First-principles data

1. yttrium monoxide (Fm-3m), (3 3 1) surface plane: r2SCAN+rVV10 surface energy 1.14 J/m2
2. ringwoodite (magnesium orthosilicate), (1 1 0) surface plane: DFT-r2SCAN surface energy 1.94 J/m2